First-principles data

1. Ti<sub>6</sub>Ge<sub>2</sub>Si (P-62m): SCAN (remark: doubtful: it includes the strain energy of another functional's geometry) E<sub>f</sub> -0.71 eV per atom
2. PdCo<sub>4</sub> (C2/m): r²SCAN mean density of states in a window of roughly ±0.2 eV centred on E<sub>F</sub> 0.794 states/eV per atom, spin polarization near E<sub>F</sub> -67.49 %, largest local spin magnetic moment μ<sub>spin</sub> 1.979 μB
3. InAl<sub>4</sub>N<sub>5</sub> (Imm2): N12 E<sub>f</sub> -0.92 eV per atom
4. C<sub>18</sub>H<sub>8</sub>O<sub>4</sub> (P2<sub>1</sub>/c): HSE06+D3 electron band mass 1.93 m₀